{"formula": "cubic MnCo4In", "sg": "F-43m", "case": "neutral antisite Co on the Mn sublattice, periodic cell with 24 atoms", "xc": "r²SCAN", "electronic DOS in a window of about ±0.4 eV centered on the Fermi energy [states/eV per atom]": 0.886, "spin polarisation in the vicinity of the Fermi level [%]": -62.54, "total spin magnetic moment of the cell [μ_B]": 41.76, "largest local spin magnetic moment μ_spin [μ_B]": 3.843}
{"formula": "LaCoPdP2", "sg": "P4/nmm", "xc": "GGA-PBEsol", "volume per atom [Å^3/atom]": 16}